DFT results

1. HfAl (space group P-6m2), -1% uniaxial strain along [1-100]: PET-OMat-S (machine-learned potential) strain-induced change in total energy 0.443 meV/atom, tension-positive uniaxial stress -0.897 GPa
2. Mg2Sb4SiSn (space group I-4): GGA-PBEsol average volume per atom 32.1 Å^3/atom